Computed values

## amorphous Si36C40N24 (density 2.122 g/cm³)
r2SCAN+rVV10 results
remark: a learned potential made the glass
harmonic heat capacity at 500 K: 1.06 J g⁻¹ K⁻¹
harmonic heat capacity at 600 K: 1.13 J g⁻¹ K⁻¹

## amorphous Ta57La43 oxide
r2SCAN meta-GGA results
remark: a learned potential made the glass
low-frequency dielectric constant: 20.311

## amorphous Si58Al24Sr11B7 oxide
r2SCAN+rVV10 results
remark: a learned potential made the glass
harmonic heat capacity at 100 K: 0.261 J g⁻¹ K⁻¹
harmonic heat capacity at 150 K: 0.399 J g⁻¹ K⁻¹
harmonic heat capacity at 200 K: 0.514 J g⁻¹ K⁻¹
harmonic heat capacity at 250 K: 0.611 J g⁻¹ K⁻¹
harmonic heat capacity at room temperature: 0.691 J g⁻¹ K⁻¹
harmonic heat capacity at 400 K: 0.812 J g⁻¹ K⁻¹

## amorphous Ge49Si8Te29Se14
r2SCAN+rVV10 results
remark: a learned potential made the glass; its conductivities tend to be high
amorphous limit of thermal conductivity (Cahill–Pohl) at room temperature: 0.37 W/m-K
Cahill–Pohl κ_min(T → ∞): 0.38 W/m-K
longitudinal acoustic (LA) sound velocity vLA: 2.99 km/s
transverse elastic wave velocity: 1.70 km/s

## amorphous Ge22In17Te61
r2SCAN+rVV10 results
remark: a learned potential made the glass; this method failed its lab check; its conductivities tend to be low
κAF at 100 K: 0.134 W/m-K
κAF at 150 K: 0.139 W/m-K
κAF at 200 K: 0.141 W/m-K
κAF at 250 K: 0.142 W/m-K
κAF at 400 K: 0.143 W/m-K
κAF at 500 K: 0.143 W/m-K

## amorphous Ag5Sb45Se50
r2SCAN+rVV10 results
remark: a learned potential made the glass
harmonic heat capacity at 500 K: 0.247 J g⁻¹ K⁻¹
harmonic heat capacity at 600 K: 0.248 J g⁻¹ K⁻¹

## amorphous La31Ge27Ti27Ta15 oxide
r2SCAN+rVV10 results
remark: a learned potential made the glass; this method failed its lab check; its conductivities tend to be low
κAF at 100 K: 0.368 W/m-K
κAF at 150 K: 0.499 W/m-K
κAF at 200 K: 0.594 W/m-K
κAF at 250 K: 0.661 W/m-K
κAF at 400 K: 0.773 W/m-K
κAF at 500 K: 0.809 W/m-K

## amorphous Zr70Ta14Si16
r2SCAN meta-GGA results
remark: a learned potential made the glass; this method failed its lab check
total thermal conductivity (T = 600 K): 9.32 W/m-K